Compound, Symmetry, Case, Theory, Remark, E_form [eV]
VCoSi, R-3m, "neutral hydrogen in an interstitial position (Hᵢ), 24-atom cell, from the pure elements", r²SCAN+rVV10, -, 0.08
LaYRh₄Si₄, P4/mmm, "neutral rhodium-on-lanthanum antisite defect (Rh_La), 40-atom cell, from the pure elements", r²SCAN+SOC, -, 2.95
NiTeO₄, Imma, "neutral vacancy on the nickel sublattice (V_Ni), 24-atom cell, from the pure elements", DFT-r2SCAN, not the ground state, 3.06
Pd₅Ag, P4/mmm, "neutral oxygen in an interstitial position (Oᵢ), 54-atom cell, Pd-rich", DFT-r2SCAN, -, 0.85
HfTi₃Si₂C₆, P3m1, "neutral silicon-on-titanium antisite defect (Si_Ti) (site 3 of 3), 48-atom cell, from the pure elements", DFT-r2SCAN, -, 0.75
Hf₄TaSe₁₀, C2/m, "neutral copper in an interstitial position (Cuᵢ), 30-atom cell, from the pure elements", MACE-MPA-0 (machine-learned potential), doubtful: it includes the strain energy of another functional's geometry, 0.28
In₂Ga₃PSb₄, Cm, "neutral vacancy on the gallium sublattice (V_Ga) (next to 3 P and 1 Sb), 30-atom cell, from the pure elements", DFT (LDA), doubtful: it includes the strain energy of another functional's geometry, 2.43
CoPtNi3Al3, Pm, "neutral Ni vacancy (site 1 of 3), 24-atom cell, from the pure elements", DFT-PBEsol, -, 1.00
Ta₃WSe₈, Cm, "neutral vacancy on the selenium sublattice (V_Se) (site 4 of 8), 36-atom cell, from the pure elements", rVV10, -, 2.25
La3AuAl3, C2/m, "neutral La vacancy (next to 6 Al, 2 Au and 3 La), 42-atom cell, from the pure elements", DFT-PBEsol, -, 2.12
Hf₆SiBi₂, P31m, "neutral vacancy on the bismuth sublattice (V_Bi), 27-atom cell, from the pure elements", LAK, doubtful: it includes the strain energy of another functional's geometry, 2.27
Hf2Ti2Al3, Cmmm, "neutral Hf vacancy, 28-atom cell, from the pure elements", DFT-r2SCAN, -, 3.98
RbKAuP, Ama2, "neutral H interstitial, 32-atom cell, from the pure elements", PET-OMat-S (machine-learned potential), -, 0.34
Zr₄SnPN₂, P-6m2, "neutral vacancy on the tin sublattice (V_Sn), 32-atom cell, from the pure elements", MACE-MPA-0 (machine-learned potential), -, 2.03
CdTiO3, Pmc21, "neutral Ti vacancy, 40-atom cell, from the pure elements", DFT (LDA), doubtful: it includes the strain energy of another functional's geometry, 15.78
InAl₅N₅P, Cm, "neutral vacancy on the nitrogen sublattice (V_N) (site 4 of 5), 36-atom cell, from the pure elements", DFT-r2SCAN, -, 2.84
Ti₂WCu, P4/mmm, "neutral titanium-on-copper antisite defect (Ti_Cu), 32-atom cell, from the pure elements", DFT-r2SCAN, -, 0.61
Cs₃Au₂I, P4/mmm, "neutral vacancy on the cesium sublattice (V_Cs) (next to 4 Au, 6 Cs and 4 I), 24-atom cell, from the pure elements", DFT-PBEsol, "doubtful: the cell, or its vacuum, may be too small for this result", 2.01
CaLa3Te4, Cmmm, "neutral Te vacancy (next to 2 Ca and 4 La), 32-atom cell, from the pure elements", DFT-PBEsol, -, 4.05
MgY3N, Pm-3m, "neutral Y vacancy, 40-atom cell, from the pure elements", DFT-PBEsol, -, 2.57
TaP (tantalum phosphide), I4₁md, "neutral carbon in an interstitial position (Cᵢ), 36-atom cell, Ta-rich", r²SCAN+D3(BJ), doubtful, 3.32
Ca3Mg4Ge4, C2/m, "neutral Ca vacancy (13-fold site), 33-atom cell, from the pure elements", DFT (LDA), doubtful: it includes the strain energy of another functional's geometry, 2.26
BaZrIr, P4/nmm, "neutral zirconium self-interstitial (Zrᵢ), 24-atom cell, from the pure elements", DFT-PBEsol, -, 2.36
MgPb₃S₄, C2/m, "neutral vacancy on the lead sublattice (V_Pb) (site 3 of 3), 48-atom cell, from the pure elements", DFT-HSE06, doubtful: it includes the strain energy of another functional's geometry, 2.19